Simulation summary

At the HSE06 (partly with r2SCAN force constants) + T-matrix and Boltzmann transport level, a substitutional B impurity at the In site (BIn) in indium gallium zinc oxide (ZnInGaO$_{4}$) [R3m, no. 160] (ordered model, charge +3, 1 unpaired electron, B relaxed off the site, no free-carrier scattering, 1e20 defects/cm³, averaged over directions) (remark: the same calculation in r2SCAN missed its lab check on dopants that give free carriers; the defect's scattering is probably a little low; leaves out scattering by the defect's spin or reorientation; the real, disordered material conducts heat much less well) shows a 200 K lattice thermal conductivity of 22.9 W m⁻¹ K⁻¹, a 400 K lattice thermal conductivity of 12.1 W m⁻¹ K⁻¹ and a 600 K lattice thermal conductivity of 8.36 W m⁻¹ K⁻¹. According to HSE06 (partly with r2SCAN force constants) + T-matrix and Boltzmann transport, a Cr interstitial defect (Cr$_{i}$) in zincblende Ge$_{0.5}$Si$_{0.5}$ [F-43m, no. 216] (ordered model, charge +1, 5 unpaired electrons, no free-carrier scattering, 1e20 defects/cm³) (remark: the same calculation in r2SCAN missed its lab check on dopants that give free carriers; leaves out scattering by the defect's spin or reorientation; the real, disordered material conducts heat much less well) has a 200 K lattice thermal conductivity of 94.1 W m⁻¹ K⁻¹, a 400 K lattice thermal conductivity of 52.6 W m⁻¹ K⁻¹ and a 600 K lattice thermal conductivity of 38.6 W m⁻¹ K⁻¹.